Computed values

Compound & Space group & Case & Theory & Remark & Result \\
\hline
Nb3Pd & Pm-3n & neutral H interstitial, 32-atom cell & PBEsol & - & electronic density of states near the Fermi level (within about 0.4 eV) 1.067 states/eV per atom \\
SrLa2AlO & P4/mmm & - & HSE06 & - & electronic density of states near the Fermi level (within about 0.4 eV) 0.373 states/eV per atom \\
D011 NiAl$_{3}$ & - & Al-site Fe (3-fold site), with 2.08% iron & PBEsol & - & electronic density of states near the Fermi level (within about 0.4 eV) 0.333 states/eV per atom; spin polarization ratio near the Fermi energy -5.00 %; total spin magnetic moment of the cell 2.041 μ_B; maximum spin magnetic moment on a single atom 1.938 μ_B \\
Ni$_{3}$Sn$_{2}$ & C2/m & - & r²SCAN-L & - & electronic density of states near the Fermi level (within about 0.4 eV) 0.559 states/eV per atom \\
Cu$_{3}$AsSe$_{4}$ & P-43m & Se-site P, substituted fraction x = 1/16 & optPBE-vdW & - & electronic density of states near the Fermi level (within about 0.4 eV) 0.485 states/eV per atom \\
RuIr & Cm & Ru-site Pt (site 5 of 5), substituted fraction x = 1/15 & HSEsol & - & electronic density of states near the Fermi level (within about 0.4 eV) 0.760 states/eV per atom \\
LaRhSi & P2$_{1}$3 & Si-site Ge, substituted fraction x = 1/8 & PBEsol & - & electronic density of states near the Fermi level (within about 0.4 eV) 0.471 states/eV per atom \\
Ti$_{2}$NbSi$_{6}$ & C222 & Si-site As (14-fold site), substituted fraction x = 1/24 & PBEsol & - & electronic density of states near the Fermi level (within about 0.4 eV) 0.310 states/eV per atom \\
TiMnCu4Ga2 & P4/mmm & W substituting for Ti, 1 in 4 & r²SCAN & - & electronic density of states near the Fermi level (within about 0.4 eV) 0.333 states/eV per atom; spin polarization ratio near the Fermi energy 9.97 %; total spin magnetic moment of the cell 17.43 μ_B; maximum spin magnetic moment on a single atom 3.962 μ_B \\
SrPtSb & P-6m2 & neutral Sb monovacancy, supercell size: 24 atoms & optPBE-vdW & - & electronic density of states near the Fermi level (within about 0.4 eV) 0.537 states/eV per atom \\
RbWCl$_{6}$ & R-3m & W-site Ta, substituted fraction x = 1/4 & r²SCAN+rVV10 & doubtful: the cells may be in different spin or electronic states, so their differences needn't come from the stated change & electronic density of states near the Fermi level (within about 0.4 eV) 0.703 states/eV per atom \\
LaPd$_{4}$P$_{2}$ & P4$_{2}$/mnm & neutral antisite P on the Pd sublattice, supercell size: 28 atoms & optB88-vdW & - & electronic density of states near the Fermi level (within about 0.4 eV) 0.499 states/eV per atom \\
Pt9Sn2Sb & P4/mmm & neutral N interstitial, 24-atom cell & HSE12s & - & electronic density of states near the Fermi level (within about 0.4 eV) 0.293 states/eV per atom \\
W2MoSiC4 & P3m1 & neutral Si-on-Mo antisite, 32-atom cell & PBEsol & - & electronic density of states near the Fermi level (within about 0.4 eV) 0.478 states/eV per atom \\
NbTa6W2 & Immm & - & WC & - & electronic density of states near the Fermi level (within about 0.4 eV) 1.071 states/eV per atom \\
InBiS$_{2}$ & R-3m & - & BEEF-vdW & - & electronic density of states near the Fermi level (within about 0.4 eV) 0.159 states/eV per atom \\